Computed values

Formula  Symmetry  System  Functional  E(ε) − E(0) [meV atom⁻¹]  Uniaxial stress σ (positive in tension) [GPa]
Bi1 S2 Sb3 Te4  Cm, monoclinic  uniaxially strained by +1.6% along [100], zero transverse strain  PET-MAD-S 1.6+D3(BJ) (machine-learned potential)  0.879  0.556